DFT results

CuBiOTe (P4/nmm), (100) surface, 6.0 Å film by PBEsol → mean nearest-neighbor separation 2.358 angstrom, film thickness measured between the outermost atomic centers 4.455 angstrom, shortest interatomic contact 2.155 angstrom
AlGaInP₃ (Imm2, orthorhombic), (010) slab, 4.0 Å thin film by r2SCAN → ionization energy 5.74 eV
NiAs-type PtSn (P63/mmc), (11-20) surface, 6.2 Å film by PBEsol → density of states within about 0.2 eV of the Fermi energy 0.417 states/eV per atom
N₃Ta₂Ti (I4/mmm, tetragonal), neutral Ti-on-Ta antisite, supercell size: 30 atoms, reference: pure elements by PBEsol → defect formation enthalpy ΔHf -1.92 eV
CoNiSi₄ (P4/mmm, tetragonal), (101) slab, 12.4 Å thin film by LDA (remark: doubtful: it includes the strain energy of another functional's geometry) → surface energy γ 1.64 J m⁻²
3R-molybdenum ditelluride, neutral vacant Te site (site 1 of 2), Mo-rich limit, 36-atom supercell by r2SCAN+rVV10 → defect formation enthalpy ΔHf 2.36 eV
Hf2TiN3 (Immm), (001) surface, 14.2 Å film by PBE → mean nearest-neighbor separation 2.170 angstrom, film thickness measured between the outermost atomic centers 12.50 angstrom, shortest interatomic contact 2.046 angstrom
NiAl5 (P2/m) by r2SCAN → shortest interatomic contact 2.586 angstrom
ordered AlAs₀.₅Sb₀.₅ (R3m, rhombohedral), (112̄0) slab, 10.5 Å thin film by optB88-vdW → electron affinity χ 4.60 eV
Ni3Ti-type Pd₃Ti by PBE → density of states within about 0.4 eV of the Fermi energy 0.362 states/eV per atom
NiPtMn2 (I4/mmm) by PBE (remark: not the ground state) → Poisson's ratio (Voigt–Reuss–Hill average) 0.341, longitudinal wave velocity of the polycrystalline aggregate 4.533 km/s, shear sound speed (polycrystalline) 2.229 km/s, Debye temperature from elastic constants 309.9 K
C₃GeSn₂Zr₂ (Cmm2, orthorhombic) by PBE → mean bond length at the Zr site for 4-fold coordination 2.316 angstrom
CoFe₅Ni₄ (P2/m, monoclinic) by PBEsol → mean atomic volume 10.7 Å3/atom
MgZn2S2Se (P3m1), P substituting for Se, under +1.5% of biaxial strain in the (0001) plane (on the ordered crystal's own axes), 1 in 4 by RPBE → energy of substitution 1.88 eV
Ir₄Pd (C2/m, monoclinic), (100) slab, 4.0 Å thin film by PET-OMat-S (machine-learned potential) → surface energy γ 2.47 J m⁻²
BaMgC2O6 (R-3m), (11-20) surface, 10.1 Å film by LDA (remark: doubtful: it includes the strain energy of another functional's geometry) → surface energy γ 1.00 J m⁻²